Computed values

| crystal | symmetry | theory | result | experiment |
|---|---|---|---|---|
| PbSi4CGe4 | #160 | rev-vdW-DF2 | mean atomic volume 21 Å3/atom | - |
| zinc indium oxide (Zn2In2O5) | #194 | PBE0@PBE | calculated E_gap 3.2 eV | Zn2In2O5 (phase not stated): band gap = 2.9 eV (3.6e+20 carriers per cm³) |
| Al3GaB2N6 | #156 | PBE | hole conductivity effective mass (directional harmonic mean) 0.698 m₀ | - |
| titanium niobium silicide (TiNbSi2) | #47 | PET-MAD-S 1.6 (machine-learned potential) | Hill shear modulus 57.39 GPa; Hill-averaged Young's modulus 151.4 GPa; ν_VRH 0.319; speed of sound (longitudinal, polycrystalline) 6.325 km s⁻¹; polycrystalline shear wave velocity 3.258 km s⁻¹; Debye temperature from elastic constants 439.2 K | - |